Computed values

short-circuited Ru(0001)/Hf0.5Zr0.5O2(111)/Ru(0001) capacitor with a polar Pca2_1 film, 6 cation planes thick, ordered alloy, hcp Ru strained to fit the film, abrupt single-domain model, polarization counted from cubic fluorite, with Ta in place of the metal of the electrode's first plane at its top interface, polarized away from the top interface, at the interface that the polarization points toward by r2SCAN+rVV10 (remark: not checked against measurements; an electrode reconstructed) => areal density of O(film)–Ru(electrode) contacts 6.6 per nm², shortest distance from a film oxygen atom to an electrode ruthenium atom 2.04 angstrom, mean interfacial bond length between film O and electrode Ru 2.09 angstrom, areal density of Zr(film)–Ru(electrode) contacts 17.7 per nm², shortest distance from a film zirconium atom to an electrode ruthenium atom 2.93 angstrom, mean interfacial bond length between film Zr and electrode Ru 3.38 angstrom